Simulation summary

We ran r2SCAN on W at the coincidence interface of Cu(111) with C-terminated 3C-SiC(-1-1-1) (one solute atom per 0.72 nm², matched at 13:9 surface cells, rotated by 13.9°, SiC strained by -1.4% and -1.4%) (remark: this method missed its lab check; an idealized interface, with no sites tried inside the SiC; includes a transfer of charge that parted faces wouldn't have) and found that its ΔW_sep per solute atom (Rice-Wang), solute on the SiC fracture surface, negative for embrittlement is -0.70 eV and its shift in the work of separation per unit interface area due to segregation, for cleavage leaving the solute on SiC is -0.16 J m-2.
When grain-boundary Be in bcc Mo, S3 (112)[1-10] symmetric tilt boundary (Γ = 1/0.73 atoms/nm²) is calculated with r2SCAN (remark: only its sign was checked against measurements), the Rice-Wang change in work of separation per solute atom, solute at its most stable site on either fracture surface (negative if embrittling) is -0.81 eV and the segregation-induced change in ideal work of fracture per unit area, solute at its most stable site on either fracture surface is -0.18 J m-2.
We ran PBEsol on iridium at the coincidence-lattice interface of copper (111) with the nitrogen-terminated (111) face of TiN (area per solute 0.66 nm², supercell with 4:3 surface cells, rotation angle 30°, in-plane strains in TiN of -2.4% and -2.4%) (remark: the same calculation in r2SCAN missed its lab check; an idealized interface, with no sites tried inside the TiN) and found that its ΔW_sep per solute atom (Rice-Wang), solute on the TiN fracture surface, negative for embrittlement is 1.33 eV.
We ran r2SCAN on Ge at the coincidence-site-lattice interface Ru(0001)/bcc Ta(110) (solute coverage 1 atom per 0.76 nm², 6:5 coincidence cell, 19.5° rotation, Ta strained 0.2% and -1.8%) (remark: this method missed its lab check; an idealized interface, with no sites tried inside the Ta; the conductor would break within itself first) and found that its Δ(2γ_int) per solute atom in the Rice-Wang model, solute on the Ru fracture surface (negative = embrittling) is -1.15 eV and its ΔW_sep (solute on the Ru fracture surface) is -0.24 J m-2.
When Ta on the Al site at the (112)[1-10] symmetric tilt grain boundary in θ-CuAl2 (Γ = 1/0.83 atoms/nm²) is calculated with r2SCAN (remark: not checked against measurements; the fracture surfaces are metastable), the Rice-Wang change in cleavage work per impurity atom (negative when embrittling), impurity left in place on cleavage is 2.07 eV, the areal change in separation energy caused by the solute, with no solute rearrangement to other sites on the fracture surface is 0.40 J m-2 and the as-cleaved fracture-surface segregation energy relative to substitutional solute in bulk CuAl2 (negative = attractive) is 1.57 eV.
When P segregant at the N-terminated Mo(110)/WC-type TaN(0001) coincidence interface (area per solute 1.05 nm², supercell with 15:14 surface cells, rotation angle 0.4°, in-plane strains in TaN of 1.4% and -0.7%) is calculated with RPBE (remark: the same calculation in r2SCAN missed its lab check; an idealized interface, with no sites tried inside the TaN; the fracture surfaces are metastable), the ΔW_sep per solute atom (Rice-Wang), solute on the TaN fracture surface, negative for embrittlement is -0.73 eV.
When Bi solute atom at a CSL interface of Cu(111) and Ti(0001) (solute coverage 1 atom per 0.66 nm², 4:3 coincidence cell, 30° rotation, Ti strained -0.6% and -0.6%) is calculated with RPBE (remark: the same calculation in r2SCAN missed its lab check; an idealized interface, with no sites tried inside the Ti; the conductor would break within itself first), the Δ(2γ_int) per solute atom in the Rice-Wang model, solute on the Ti fracture surface (negative = embrittling) is -2.49 eV.
When Mn at the coincidence interface of Rh(111) with N-terminated wurtzite AlN(000-1) (one solute atom per 0.75 nm², matched at 4:3 surface cells, rotated by 30°, AlN strained by -0.1% and -0.1%) is calculated with RPBE (remark: the same calculation in r2SCAN missed its lab check; an idealized interface, with no sites tried inside the AlN; includes a transfer of charge that parted faces wouldn't have), the ΔW_sep per solute atom (Rice-Wang), solute on the AlN fracture surface, negative for embrittlement is -1.05 eV.
When Cu solute at the Σ9(114)[1-10] STGB in bcc W (Γ = 1/0.85 atoms/nm²) is calculated with PBEsol (remark: only its sign in r2SCAN was checked against measurements), the Rice-Wang change in cleavage work per impurity atom (negative when embrittling), impurity left in place on cleavage is -0.92 eV.
We ran RPBE on interstitial O at the metastable form of the coincidence interface of Si-terminated NiSi2(111) with N-terminated TiN(111) (area per solute 0.88 nm², supercell with 7:12 surface cells, rotation angle 10.9°, in-plane strains in TiN of -2.8% and -2.8%) (remark: the same calculation in r2SCAN missed its lab check; an idealized interface, with no sites tried inside the TiN; the clean interface may be only metastable; the fracture surfaces are metastable; a lower, rearranged form on a fracture surface isn't counted; the conductor would break within itself first) and found that its ΔW_sep per solute atom (Rice-Wang), solute on the NiSi2 fracture surface, negative for embrittlement is -1.39 eV.
When In at the Ru(0001)/TiN(111) coincidence interface with Ti-terminated TiN (area per solute 1.01 nm², supercell with 16:13 surface cells, rotation angle 13.9°, in-plane strains in TiN of 0.3% and 0.3%) is calculated with RPBE (remark: the same calculation in r2SCAN missed its lab check; an idealized interface, with no sites tried inside the TiN; the conductor would break within itself first), the ΔW_sep per solute atom (Rice-Wang), solute on the TiN fracture surface, negative for embrittlement is -1.08 eV.
When Ru substituting for Co at the coincidence interface of Si-terminated CoSi2(111) with two sheets of graphene (one solute atom per 1.10 nm², matched at 3:7 surface cells, rotated by 10.9°, graphene strained by 0.1% and 0.1%) is calculated with rev-vdW-DF2 (remark: the same calculation in r2SCAN missed its lab check; an idealized interface, with no sites tried inside the graphene), the ΔW_sep per solute atom (Rice-Wang), solute on the CoSi2 fracture surface, negative for embrittlement is 0.00 eV.